DFT results

* bilayer of α-In2Se3 (fourfold side down) on α-In2Se3 (fourfold side up) midway between AcBbA BcCaB and AcBbA CaAbC stacking, vertical pressure Pz = 0.5 GPa, site labels in bottom-up order, uppercase anions: r²SCAN+rVV10 (remark: not checked against measurements; a layer's own planes slip at some shifts, so it may keep its form only by symmetry) energy (enthalpy) relative to AcBbA BcCaB stacking 25.90 meV per unit cell, perpendicular distance between facing atomic planes of neighbouring layers 3.167 angstrom